Calculated properties

formula; space group; system; functional; remark; result
elementary step TaCl4* + * → TaCl3* + Cl* on Al3Ta(110) with Al termination; -; -; harmonic transition-state theory on rev-vdW-DF2; this method missed its lab check on barriers; base-10 logarithm of the per-site reverse rate constant in s⁻¹ at 300 °C and unit coverages 8.5
bare (100) face of TiN; -; "reaction Ru(EtCp)2 → C14H17Ru* + H* (by C-H scission, on the surface's metal atoms; Ru(EtCp)2 = bis(ethylcyclopentadienyl)ruthenium) at a full inhibitor layer of methanethiol (bound by MeSH → CH3S* + ½ H2; 6.2 per nm²), less one molecule per cell,, 1.78 nm² cell, gas at 10 Pa"; transition-state theory on optB88-vdW//r²SCAN+rVV10; "not checked against measurements; a higher saddle may lie on the way; assumes that the H is carried off; with estimated vibrations"; "common logarithm of the net per-site reaction rate in s⁻¹ at 150 °C, competition from other reactions ignored -21.5; common logarithm of the net per-site reaction rate in s⁻¹ at 250 °C, competition from other reactions ignored -17.6; common logarithm of the net per-site reaction rate in s⁻¹ at 350 °C, competition from other reactions ignored -14.9"
*NH2NH → *NH2N + *H over Mo(110); -; -; r²SCAN+rVV10//rev-vdW-DF2; the same calculation in rev-vdW-DF2 missed its lab check; activation energy from the adsorbed reactant 1.06 eV
amorphous multicomponent oxide with In, Ga and Zn cations in a mole ratio of 2:3:1; -; O atom (bonded to 2 In, 1 Ga and 1 Zn at 1.98 to 2.27 Å), defect-free, quenched sample 2; HSE06 on r²SCAN geometries; "such values missed their lab check; a learned potential made the glass"; ¹⁷O quadrupole coupling constant (C_Q) 2.23 MHz
gas-phase reaction Ru(cyclo[CHCHCHCHN])(EtCp) + Si(OH)(NH2)3 → Ru(cyclo[CHCHCHCHN])(OSi(NH2)3) + EtCpH; -; "second reactant: a molecular model of a silanol on nitride; surface modeled: silicon nitride; EtCpH: 1-ethylcyclopentadiene"; ωB97X-D3(BJ); -; "H–C internuclear separation for the new bond in the second-listed product 1.11 Å; MBO of the newly formed H–C bond in product 2 0.92"
substitutional P on Si sites at the Σ11 (113)[1-10] symmetric tilt grain boundary of fluorite-type CoSi2; -; one solute atom per 0.94 nm²; RPBE; not checked against measurements; ΔE_seg for the lowest-energy segregation site, bulk CoSi2 substitutional reference (negative = attractive) -0.26 eV
bulk Si (Fd-3m) containing C_Si defects at a site fraction of 1.85% (9.2×10²⁰ cm⁻³); -; periodic array of neutral dopants, at the undoped r2SCAN lattice, no spin-orbit coupling; r²SCAN; not checked against measurements; number of free charge carriers in the host bands per impurity atom 0.00
gaseous AlFBr; -; name: bromofluoroaluminium; ωB97X-D3(BJ); -; "harmonic vibrational frequency of mode 1 of 3 (ascending order) 169 cm-1; harmonic vibrational frequency of mode 2 of 3 (ascending order) 414 cm-1; harmonic vibrational frequency of mode 3 of 3 (ascending order) 831 cm-1"
ionizing collision of an electron with a free AsOI2 molecule producing AsOI + I⁺ + 2e; -; -; PBE0-D3(BJ)//ωB97X-D3(BJ); not checked against measurements; reaction threshold energy from thermochemistry at 0 K 11.01 eV
IrCl3⁺ + NH2 + 2e⁻ channel in electron ionization of gas-phase IrCl3(NH2); -; -; CCSD(T)//ωB97X-D3(BJ); "not checked against measurements; a ground state's spin is unsure"; reaction threshold energy from thermochemistry at 0 K 12.08 eV
tetragonal P4mm PbTiO3(001) slab between two TiN(001) contacts held at the same potential; -; 16 cation planes thick, ending in TiO2 below and PbO above, rock-salt TiN strained to fit the film, abrupt single-domain model, polarized toward the top interface; r²SCAN+rVV10; "not checked against measurements; the electrode is strained by up to 8.1%"; out-of-plane strain at the film center relative to bulk with the same in-plane lattice parameters -0.5 %
a-InGaZnO4 at a low density of 5.53 g/cm³; -; O atom (bonded to 1 In, 1 Ga and 1 Zn at 1.81 to 2.16 Å), defect-free, quenched sample 1; r²SCAN; "such values missed their lab check; a learned potential made the glass; the sign means little, as η is near 1"; "¹⁷O quadrupole coupling constant (C_Q) -3.41 MHz; electric field gradient asymmetry parameter 0.94"
(101) face of α-cristobalite (SiO2) bearing 4.9 chlorine atoms per square nanometer; -; "reaction BuSH → SBu* + H* (by S-H scission, opening one of the surface's Si-O bonds; BuSH = butanethiol), 1.63 nm² cell"; r²SCAN+rVV10; not checked against measurements; reaction energy from the separated reactants to the adsorbed products 0.96 eV
the gas-phase reaction SiCl2(CH3)2 → SiCl2CH3 + CH3; -; -; a collision-limit estimate on PBE0-D3(BJ) with Lindemann falloff; not checked against measurements; lg(k_upper / s⁻¹) at 300 °C, 100 Pa of N2 -15.4
4H-SiC; -; lithium substitutional on carbon (Li_{C}), 4H polytype, quasi-cubic (k) C site, charge -1, Li relaxed off the site, like an interstitial beside a vacancy; HSE; from a small supercell, whose images affect the defect strongly; "on-site force constant of Li along the softest direction 5.7 eV/Å²; on-site force constant of Li along the intermediate principal axis 11.8 eV/Å²; on-site force constant of Li along the stiffest direction 11.8 eV/Å²"
solid Ti(C9H18N2O)2 (C9H18N2O has SMILES CC1(C)C[N-]CCOCC[N-]C1); -; molecular crystal, space group P21/c, 4 formula units per primitive cell, hypothetical packing copied from the Zr analogue; PBE0-D4//rev-vdW-DF2; the same calculation in rev-vdW-DF2 missed its lab check on differences between like compounds; "sublimation energy excluding zero-point and thermal contributions 110.9 kJ mol⁻¹; estimated sublimation enthalpy ΔH_sub at 298 K (static ΔE_sub − 2RT) 106.0 kJ mol⁻¹; D4 dispersion contribution to the static sublimation energy 129.2 kJ mol⁻¹"
amorphous multicomponent oxide with In, Ga and Zn cations in a mole ratio of 4:2:3; -; "O atom (neighbours In at 2.01 Å (which has 4 O), In at 2.17 Å (6 O), In at 2.30 Å (6 O), Zn at 2.32 Å (5 O); 2.28 Å from the defect) at an O vacancy (charge +2; the missing O was bonded to 2 In and 1 Zn; nearest metals Zn at 2.0 Å, In at 2.4 Å, In at 2.6 Å, In at 3.1 Å and Zn at 3.1 Å)"; r²SCAN; "such values missed their lab check; a learned potential made the glass"; "¹⁷O quadrupole coupling constant (C_Q) -3.20 MHz; electric field gradient asymmetry parameter 0.68"
dissociative attachment process e + NbF2 → F + NbF⁻ in the gas phase; -; -; CCSD(T)//ωB97X-D3(BJ); "not checked against measurements; a ground state's spin is unsure"; reaction threshold energy from thermochemistry at 0 K 5.67 eV
gas-phase dissociative electron attachment e⁻ + WO2(OMe) → WO2 + OCH3⁻; -; -; CCSD(T)//ωB97X-D3(BJ); not checked against measurements; reaction threshold energy from thermochemistry at 0 K 3.30 eV
amorphous Al2O3 surface with an OH density of 7.2 nm⁻²; -; "reaction [C6H5N]H* + Hf(NMe2)4 → [C6H5N]Hf(NMe2)3* + HNMe2 (Hf(NMe2)4 = tetrakis(dimethylamido)hafnium) at a full inhibitor layer of aniline (bound by aniline + OH* → C6H6N* + H2O; 4.5 per nm²), 1.11 nm² cell, gas at 10 Pa"; transition-state theory on HSE06-D3(BJ)//r²SCAN+rVV10; "not checked against measurements; from a constrained structure, not a true saddle; one patch of a glass that a learned potential made; the slab has a lower form; with estimated vibrations"; "activation energy of the reaction from the adsorbed state, from the local Arrhenius slope at 250 °C 5.29 eV; base-10 logarithm of the unimolecular rate constant from the adsorbed state in s⁻¹ at 250 °C -41.1; log10 of the reaction probability per impingement at T = 250 °C -54.0"
brookite cell of 8 TiO2 units with tellurium on 4 of its titanium sites; -; one quasi-random cell, stress-free; GGA-PBEsol; "the same calculation in r2SCAN+rVV10 missed its lab check; functionals give different forms of the rutile cell; these methods wrongly put other TiO2 phases below rutile; the brookite cell's phonons weren't tested"; ΔE vs. rutile -143.1 meV per formula unit
isolated As⁰–Pb⁰ atom pair; -; lowest electronic state found, relative to the separate atoms; scalar-relativistic r²SCAN; "not checked against measurements; lacks spin-orbit coupling, which matters here"; "energy relative to the separated atoms at R = 1.1 Å 144.2 eV; energy relative to the separated atoms at R = 1.2 Å 91.74 eV; energy relative to the separated atoms at R = 1.3 Å 58.85 eV; energy relative to the separated atoms at R = 1.4 Å 37.71 eV; energy relative to the separated atoms at R = 1.5 Å 23.83 eV; energy relative to the separated atoms at R = 1.6 Å 14.60 eV"
RhSi; Pnma; bound H–vacancy pair, with the vacancy on the Rh site,; RPBE on rescaled r²SCAN geometries; not checked against measurements; "log10 of the vacancy concentration per host atom required to trap 50% of the H at 100 °C -6.3; log10 of the vacancy concentration per host atom required to trap 50% of the H at 400 °C -3.5; log10 of the vacancy concentration per host atom required to trap 50% of the H at 800 °C -2.2"
bare m-ZrO2(-111) surface; -; "surface O atom (bonded to 2 Zr; level with the surface's top heavy atom; one of 3 alike)"; r²SCAN ΔSCF on r²SCAN+rVV10 geometries; its lab check passed, but had no case like this; "vacuum-referenced O 1s core-level binding energy calibrated against one experimental peak 534.21 eV; EB(O 1s) − EB(substrate O 1s) -0.94 eV; O 1s CLS in the initial-state approximation, relative to the substrate peak -1.01 eV; screening component of the substrate-referenced oxygen 1s binding-energy shift 0.07 eV"